Simulation summary

Compound & Space group & System & Theory & Remark & Work function [eV] \\
\hline
(010) YZr$_5$N$_6$ surface & C2/m & d$_{slab}$ = 9.7 Å & GGA-PBEsol & - & 2.9 \\
SrIrNiZn & - & (11-20) film, approximately 8 Å thick, with Pt on the outermost Ir sites & r²SCAN-L & - & 3.7 \\
PtTe & P63/mmc & (10-10) surface, 3.7 Å film & r²SCAN & - & 4.8 \\
VW2Si6 & I4/mmm & (110) surface, 4.5 Å film & optB88-vdW & - & 4.6 \\
(001) NbRuP surface & Pnma & d$_{slab}$ = 14.3 Å & GGA-PBEsol & - & 4.1 \\
Hf$_2$VS$_4$Te$_2$ & C2/m & sheet, 1 layer thick & LDA & - & 5.6 \\
(10$\bar{1}$0) Mn$_5$Si surface & P$\bar{6}$2m & d$_{slab}$ = 3.7 Å & r²SCAN & doubtful: the cell isn't fully relaxed & 3.7 \\
Rb4IrO4 & I4/m & (100) surface, 8.2 Å film & GGA-PBEsol & not the ground state & 1.5 \\
Au4CuGa & Cmmm & (010) surface, 10.9 Å film & HSE06 & - & 4.9 \\
(100) V$_4$NiGa surface & Cmmm & d$_{slab}$ = 3.9 Å & HSE06 & - & 4.3 \\
(110) Ca$_2$LaCu surface & P4mm & d$_{slab}$ = 7.6 Å & vdW-DF3-opt1 & - & 3.0 \\
TiNi2CuAl2 & Amm2 & (010) surface, 6.3 Å film & r²SCAN & - & 4.6 \\
(110) TiTa$_2$ surface & I4/mmm & d$_{slab}$ = 13.9 Å & TASK & - & 4.4 \\
(100) Nb$_2$Se surface & C2/m & d$_{slab}$ = 6.9 Å & MS0 & - & 3.7 \\
MoCr$_8$ & - & (101) film, ≈8-Å-thick layer, film plane {310} in the underlying cubic frame, outermost Cr exchanged for V & GGA-PBEsol & - & 3.9 \\
ZrTiSe$_2$Te$_2$ & Pm & sheet, 1 layer thick & HSE06+D3(BJ) & - & 5.0 \\
V3Mo2Cr4 & P-3m1 & (10-10) surface, 14.4 Å film & GGA-PBEsol & - & 4.1 \\
Ca & - & (0001) film, approximately 13 Å thick, with Sr on the outermost Ca sites & GGA-PBEsol & - & 3.0 \\
(010) Pd$_5$Se surface & C2/m & d$_{slab}$ = 8.7 Å & GGA-PBEsol & - & 5.1 \\
(100) YGe surface & Pnma & d$_{slab}$ = 11.8 Å & r²SCAN & - & 2.4 \\
(100) Y$_5$CS$_5$ surface & C2/m & d$_{slab}$ = 5.7 Å & HSE12 & - & 3.1 \\
(11$\bar{2}$0) IrPt$_2$Sn$_4$ surface & R$\bar{3}$m & d$_{slab}$ = 10.6 Å & GGA-PBEsol & - & 4.7 \\
Sr$_4$RhAg$_2$ & - & (110) film, thickness t ≈ 13 Å (ordered-cell indices), Ca substitution at the outermost Sr sites & HSE06 & - & 2.8 \\
(100) CaScTiPt$_2$ surface & I$\bar{4}$m2 & d$_{slab}$ = 13.1 Å & HISS & - & 3.3 \\
Hf2Ni4ZnGa & - & (10-10) film, about 10 Å thick, with Pd for the outermost Ni & GGA-PBEsol & - & 4.0 \\
(101) BaCaSb surface & P4/nmm & d$_{slab}$ = 12.9 Å & HSE06 & - & 3.2 \\
Cr$_4$Al & - & (110) film, ≈9-Å-thick layer, film plane {310} in the underlying cubic frame, outermost Cr exchanged for Mo & HSE06 & - & 3.6 \\
(100) SrAg$_2$SbAs surface & P4/nmm & d$_{slab}$ = 9.2 Å & r²SCAN & - & 4.4 \\
(110) MgSc$_2$Ir surface & P4/mmm & d$_{slab}$ = 13.2 Å & HSE03 & - & 3.6 \\
(11$\bar{2}$0) SrLaAg$_2$Ge$_2$ surface & P$\bar{3}$m1 & d$_{slab}$ = 9.1 Å & EV93 & - & 3.2 \\
(101) CoIn$_2$ surface & I4/mcm & d$_{slab}$ = 10.5 Å & r²SCAN & - & 4.4 \\
(100) MoRuAl$_4$ surface & Cmmm & d$_{slab}$ = 9.0 Å & GGA-PBEsol & - & 4.4 \\